First-principles data

LaCrS3 in Pnma, no. 62, (010) surface plane, film thickness 5.7 Å
functional: r2SCAN+rVV10
remark: doubtful: it includes the strain energy of another functional's geometry
surface formation energy: 1.21 J/m²